According to DFT (r2SCAN), CaH4P2O8 (P-1) has an average Ca Bader charge of 1.69 e, an average H Bader charge of 0.67 e, an average P Bader charge of 3.88 e and an average O Bader charge of -1.51 e.

According to r2SCAN+rVV10, La3PtSe2 (Immm) has an average La Bader charge of 1.59 e, an average Pt Bader charge of -1.98 e and an average Se Bader charge of -1.40 e.

At the r2SCAN+rVV10 level, C14H26MgO20S2 (P-1) shows an average Mg Bader charge of 1.79 e, an average H Bader charge of 0.52 e, an average C Bader charge of 0.30 e, an average O Bader charge of -1.31 e and an average S Bader charge of 3.36 e.

According to DFT (r2SCAN), Co4Sr3Ge4 (I-43m) has an average Sr Bader charge of 1.32 e, an average Co Bader charge of -0.21 e and an average Ge Bader charge of -0.78 e.

At the DFT (r2SCAN) level, AlAg3Sr (Cmcm) shows an average Sr Bader charge of 1.38 e, an average Ag Bader charge of -0.74 e and an average Al Bader charge of 0.85 e.

At the r2SCAN+rVV10 level, LaSr2KTe4 (P2/m) shows an average K Bader charge of 0.77 e, an average Sr Bader charge of 1.48 e, an average La Bader charge of 1.78 e and an average Te Bader charge of -1.38 e.

According to r2SCAN+rVV10, La8GeSe7 (Fm-3m) has an average La Bader charge of 1.56 e, an average Ge Bader charge of -1.95 e and an average Se Bader charge of -1.50 e.

At the DFT (r2SCAN) level, Sn3AlPd4La2 (P-4m2) shows an average La Bader charge of 1.59 e, an average Pd Bader charge of -1.18 e, an average Al Bader charge of 1.25 e and an average Sn Bader charge of 0.10 e.

At the r2SCAN+rVV10 level, Ta4SiTe4 (Pbam) shows an average Ta Bader charge of 1.02 e, an average Si Bader charge of -1.18 e and an average Te Bader charge of -0.72 e.

According to DFT (r2SCAN), BaRh3As2 (C2/m) has an average Ba Bader charge of 1.29 e, an average Rh Bader charge of -0.25 e and an average As Bader charge of -0.27 e.

According to DFT (r2SCAN), LaNiSb2 (I4/mmm) has an average La Bader charge of 1.53 e, an average Ni Bader charge of -0.32 e and an average Sb Bader charge of -0.61 e.

At the r2SCAN+U level, VO2 (P-1) shows an average V Bader charge of 2.21 e and an average O Bader charge of -1.11 e.

At the DFT (r2SCAN) level, CsTl2RhF6 (P21/c) shows an average Cs Bader charge of 0.91 e, an average Tl Bader charge of 0.87 e, an average Rh Bader charge of 1.65 e and an average F Bader charge of -0.72 e.

According to DFT (r2SCAN), Au4Ba3Ge2 (C2/m) has an average Ba Bader charge of 1.35 e, an average Au Bader charge of -0.81 e and an average Ge Bader charge of -0.40 e.

According to DFT (r2SCAN), RuMgLa2C (P4/mmm) has an average La Bader charge of 1.22 e, an average Mg Bader charge of -0.17 e, an average Ru Bader charge of -0.86 e and an average C Bader charge of -1.41 e.

At the DFT (r2SCAN) level, AlCoZr (Pnma) shows an average Zr Bader charge of 1.41 e, an average Co Bader charge of -2.59 e and an average Al Bader charge of 1.18 e.

According to DFT (r2SCAN), PdAgLiF6 (P-31c) has an average Li Bader charge of 0.92 e, an average Ag Bader charge of 0.99 e, an average Pd Bader charge of 1.81 e and an average F Bader charge of -0.62 e.

At the DFT (r2SCAN) level, Al6Au12Mg (R-3) shows an average Mg Bader charge of 1.65 e, an average Au Bader charge of -1.08 e and an average Al Bader charge of 1.89 e.

At the DFT (r2SCAN) level, Zn9ZrSc2 (R-3m) shows an average Sc Bader charge of 1.47 e, an average Zr Bader charge of 1.32 e and an average Zn Bader charge of -0.47 e.

According to r2SCAN+rVV10, HgGe2I4 (R-3m) has an average Hg Bader charge of -0.01 e, an average Ge Bader charge of 0.74 e and an average I Bader charge of -0.37 e.

At the r2SCAN+U level, Li3Cr2(PO4)2F2 (P-1) shows an average Li Bader charge of 0.91 e, an average Cr Bader charge of 1.78 e, an average P Bader charge of 3.89 e, an average O Bader charge of -1.55 e and an average F Bader charge of -0.82 e.

According to DFT (r2SCAN), Mg2InGa5 (Pbam) has an average Mg Bader charge of 1.56 e, an average In Bader charge of -0.37 e and an average Ga Bader charge of -0.55 e.

According to DFT (r2SCAN), Pt4Sc4La5 (I4/m) has an average La Bader charge of 1.05 e, an average Sc Bader charge of 1.11 e and an average Pt Bader charge of -2.43 e.

At the DFT (r2SCAN) level, Ru3HfSc2 (P4/mmm) shows an average Sc Bader charge of 1.49 e, an average Hf Bader charge of 1.53 e and an average Ru Bader charge of -1.51 e.